Calculated properties

a free-standing (010) film of 6 cation layers cut from polar orthorhombic (Pca21) ZrO2, polar axis c, 1×2 cell, bare by r2SCAN on r2SCAN+rVV10 geometries (remark: not checked against measurements; it may have no barrier to the lower form; only metastable) => γ_surf (mean of both faces) 1.82 J m-2, relative energy ΔE referenced to monoclinic P21/c bulk 559.0 meV per cation, abs(E_vac(top face) − E_vac(bottom face)) 0.72 eV
amorphous-phase Si2N2O, reaction Si-N + CH3OH → Si-OCH3 + H-N of one molecule with one Si-N bond, at one 1.73 Å bond picked for a low transition state, with the attacked Si bonded to 1 O and 3 N, and the leaving N to 3 Si at angles of 93° and 156° to the bond, at the transition state by r2SCAN+rVV10 (remark: a learned potential made the glass; the attacked bond doesn't fully break; a higher saddle may lie on the way) => QTAIM charge of the attacked Si center 3.13 e, q_Bader(leaving N) -2.17 e, AIM charge on the oxygen atom from the reactant molecule -1.35 e, Bader charge on the transferred H atom 0.55 e
SiH2(NEt2)2 adsorbed on a free monolayer of WS2, molecular adsorbate, areal density 0.72 nm⁻² by HSE06-D3//r2SCAN+rVV10 (remark: not checked against measurements) => ΔE_ads (negative means binding) -1.01 eV
antipolar Pbca Hf0.5Zr0.5O2 co-doped with 6.25% La and 3.12% Ce on the cation sublattice and charge-compensated by 1.56% vacancies on the O sublattice, unstressed, disorder represented by a single Zr15Hf14La2CeO63 quasirandom cell by r2SCAN+rVV10 => mean La charge state from Bader partitioning, positive for electron loss 2.14 e, mean Hf charge state from Bader partitioning, positive for electron loss 2.72 e, mean Zr charge state from Bader partitioning, positive for electron loss 2.69 e, mean Ce charge state from Bader partitioning, positive for electron loss 2.41 e, mean O charge state from Bader partitioning, positive for electron loss -1.35 e
tetragonal Ti2N (dititanium nitride) (space group #136), Cr diffusion via vacancies, substituting for Ti, as a complex with a vacant Ti site by RPBE on r2SCAN geometries (remark: the same calculation in r2SCAN missed its lab check) => Ea for diffusion at constant cv 2.09 eV
(111) face of bare gold, ordered monolayer of the phosphonic acid C12H24F3O3P (R-PO(OH)2 → RPO3H* + ½ H2, R = 12,12,12-trifluorododecyl), Γ = 3.92 molecules nm⁻², 2/cell by r2SCAN+rVV10 on rev-vdW-DF2 geometries (remark: not checked against measurements; without the herringbone reconstruction) => per-molecule reaction energy ΔEr (from the uncoated surface and gaseous reactant, ΔEr < 0 favorable) -1.55 eV, work function Φ of the uncoated substrate 5.30 eV
HCOOH* → CHOH* + O* on Ru(0001) precovered with 5.9 O/nm², in-plane cell area 1.02 nm² by harmonic transition-state theory on RPBE//rev-vdW-DF2 (remark: the barrier may be too high, as the path starts above the reactants' lowest state; any barrier to entering the layer is left out) => log10 γ (reaction probability per gas-phase collision with the surface, no blocking by the layer, 300 °C) -15.8
elementary step Al(dmap)(CH3)* → Al(CH3)* + dmap* on Ni2Al3(10-11) (Al termination), dmap: 1-dimethylamino-2-propoxide by r2SCAN+rVV10//rev-vdW-DF2 (remark: this method puts whole depositions too far uphill) => reaction energy E_rxn, non-interacting separate adsorbates -0.22 eV